Computed values

| compound | system | theory | remark | passivation reaction energy (negative if exothermic) exchanging atoms with Cl2 molecules and O2 molecules (Fermi level at mid-gap of monolayer MoS2) [eV] |
|---|---|---|---|---|
| O dangling bond (backed by two Hf) with Cl in place of the O near the interface of amorphous HfO2 on monolayer MoS2 | depth in a-HfO2 = 1.4 Å, relative to interface 2 | HSE06+D3(BJ) | one site in one model; not checked against measurements | -0.73 |